DFT results

Pd5Pt (11-20) (P-6m2), 4.1 Å thick | HSE06 | density of states within about 0.2 eV of the Fermi level: 1.333 states/eV per atom
AlAu2Zr (110) (Fm-3m), 9.3 Å thick | WC | density of states within about 0.2 eV of the Fermi level: 0.648 states/eV per atom
Bi2NiAu (10-10) (P-3m1), 11.3 Å thick | HSEsol+SOC | density of states within about 0.2 eV of the Fermi level: 0.327 states/eV per atom
Au3BaGe (100) (I4mm), 7.1 Å thick | PBEsol | density of states within about 0.2 eV of the Fermi level: 0.408 states/eV per atom
Ti2VC (P63/mmc), (11-20) surface, 4.4 Å film | r²SCAN+rVV10 | density of states within about 0.2 eV of the Fermi level: 0.731 states/eV per atom
Au2La3Si4 (010) (C2/m), 8.5 Å thick | r2SCAN | density of states within about 0.2 eV of the Fermi level: 0.387 states/eV per atom
YPt3As (I4mm) | PBEsol | density of states within about 0.2 eV of the Fermi level: 0.406 states/eV per atom | shear modulus (Hill average): 53.75 GPa | Young's modulus (Hill average): 146.2 GPa | elastic constant C11: 211.3 GPa | elastic constant C12: 157.6 GPa | elastic constant C13: 133.0 GPa
AlCu3Ti2 (10-10) (P63/mmc), 4.3 Å thick | r2SCAN | density of states within about 0.2 eV of the Fermi level: 0.684 states/eV per atom | spin polarisation near the Fermi level: 31.31 % | largest spin moment on one atom: 1.264 μB
AuPtMg2Ba (100) (I4mm), 6.6 Å thick | r²SCAN+D3(BJ) (remark: doubtful) | density of states within about 0.2 eV of the Fermi level: 0.283 states/eV per atom
Sr3RuC4 (C2/m) | PBEsol | density of states within about 0.2 eV of the Fermi level: 0.152 states/eV per atom | shear modulus (Hill average): 25.66 GPa | Young's modulus (Hill average): 67.88 GPa | Poisson's ratio (Hill average): 0.323 | longitudinal speed of sound in a polycrystal: 4.541 km/s | transverse speed of sound in a polycrystal: 2.324 km/s
Cr2NiS4 (001) (C2/m), 5.1 Å thick | r2SCAN (remark: doubtful) | density of states within about 0.2 eV of the Fermi level: 0.502 states/eV per atom | spin polarisation near the Fermi level: 88.65 % | largest spin moment on one atom: 2.601 μB
AgNiPt2 (P4/mmm) | r²SCAN-L | density of states within about 0.2 eV of the Fermi level: 0.807 states/eV per atom | mean Fermi velocity: 4.012 10⁵ m/s | spin polarisation near the Fermi level: -48.00 % | largest spin moment on one atom: 0.879 μB
YGeS (P4/nmm), (101) surface, 13.7 Å film | HSE06 | density of states within about 0.2 eV of the Fermi level: 0.123 states/eV per atom
Nb2TaC3 (100) (P4/nmm), 9.4 Å thick | PBEsol | density of states within about 0.2 eV of the Fermi level: 0.367 states/eV per atom
AgSn5 (Cmmm) | r2SCAN (remark: doubtful) | density of states within about 0.2 eV of the Fermi level: 0.469 states/eV per atom
Hf3Zr3GaSb2 (P-62m), (10-10) surface, 6.5 Å film | HSE06 | density of states within about 0.2 eV of the Fermi level: 0.655 states/eV per atom
ScPdP (P-62m), (10-10) surface, 11.3 Å film | PBEsol | density of states within about 0.2 eV of the Fermi level: 0.644 states/eV per atom
Hf2Sb (001) (I4/mmm), 9.4 Å thick | HSE06 | density of states within about 0.2 eV of the Fermi level: 1.132 states/eV per atom
Sn2V4Nb3 (11-20) (P-3m1), 9.0 Å thick | LDA | density of states within about 0.2 eV of the Fermi level: 1.216 states/eV per atom
TaWC2 (P-6m2), (11-20) surface, 7.4 Å film | SOGGA | density of states within about 0.2 eV of the Fermi level: 0.560 states/eV per atom
D022 Al3Nb (100), 5.7 Å thick | HSE06 | density of states within about 0.2 eV of the Fermi level: 0.336 states/eV per atom
WMoGe4, (110) film, about 9 Å thick, with V for the outermost Mo | r2SCAN | density of states within about 0.2 eV of the Fermi level: 0.528 states/eV per atom | spin polarisation near the Fermi level: 0.85 % | largest spin moment on one atom: 2.169 μB
Ru2Rh2NiAl5, (110) film, about 8 Å thick, with Cu for the outermost Ru | PBEsol | density of states within about 0.2 eV of the Fermi level: 0.409 states/eV per atom
Mn2Ge, (10-10) surface slab, approximately 14 Å thick | BLYP | density of states within about 0.2 eV of the Fermi level: 1.003 states/eV per atom | spin polarisation near the Fermi level: -17.87 % | largest spin moment on one atom: 3.500 μB